r2SCAN+rVV10 run on polar orthorhombic (Pca21) HfO2 with Be on 3.12% of the cation sites and compensating vacancies on 1.56% of the O sites, (111) film at -2% biaxial strain, one quasi-random Hf31BeO63 cell finished: effective coordination number of Be = 3.0, mean bond length of Be = 1.565 Å, effective coordination number of Hf = 6.7, mean bond length of Hf = 2.112 Å, effective coordination number of O = 3.3, mean bond length of O = 2.087 Å